SiGe (F-43m) with Pb on 3.12% of the Si sites (7.3×10²⁰ cm⁻³), ordered alloy, periodic array of neutral dopants, at the undoped r2SCAN lattice, no spin-orbit coupling
functional: TASK on r²SCAN geometries
remark: not checked against measurements
E(lowest split CBM level, doped) − E<sub>CBM</sub>(undoped): -0.015 eV
spectral weight of the lowest level of the split conduction band edge: 88 %
doping-induced energy shift of the second level from the bottom of the split CB edge manifold: 0.127 eV
Bloch spectral weight of the next-to-lowest level of the split CB edge: 10 %

silicon-doped germanium (Fd-3m) with a substitutional dopant concentration of 6.8×10²⁰ cm⁻³ (1.56 at.%), regularly spaced neutral dopants, constrained to the pristine r2SCAN cell, no SO coupling, CBM assigned to the L point
functional: TASK on r²SCAN geometries
remark: not checked against measurements
E(lowest split CBM level, doped) − E<sub>CBM</sub>(undoped): -0.015 eV
spectral weight of the lowest level of the split conduction band edge: 75 %
doping-induced energy shift of the second level from the bottom of the split CB edge manifold: 0.067 eV
Bloch spectral weight of the next-to-lowest level of the split CB edge: 23 %

ZnO (P63mc) with Sb on 6.25% of the Zn sites (2.6×10²¹ cm⁻³), periodic array of neutral dopants, at the undoped r2SCAN lattice, site symmetry 1, no spin-orbit coupling
functional: TASK on r²SCAN geometries
remark: not checked against measurements; another form is close in energy, and other methods may prefer it; its carriers are neither clearly free nor bound; the conduction band edge is ill-defined
E(lowest split CBM level, doped) − E<sub>CBM</sub>(undoped): -2.395 eV
spectral weight of the lowest level of the split conduction band edge: 10 %
doping-induced energy shift of the second level from the bottom of the split CB edge manifold: 0.537 eV
Bloch spectral weight of the next-to-lowest level of the split CB edge: 71 %

gallium-doped germanium (Fd-3m) with a substitutional dopant concentration of 6.8×10²⁰ cm⁻³ (1.56 at.%), regularly spaced neutral dopants, constrained to the pristine r2SCAN cell, no SO coupling, CBM assigned to the L point
functional: DFT (r2SCAN)
remark: not checked against measurements
E(lowest split CBM level, doped) − E<sub>CBM</sub>(undoped): 0.037 eV
spectral weight of the lowest level of the split conduction band edge: 74 %
doping-induced energy shift of the second level from the bottom of the split CB edge manifold: 0.174 eV
Bloch spectral weight of the next-to-lowest level of the split CB edge: 18 %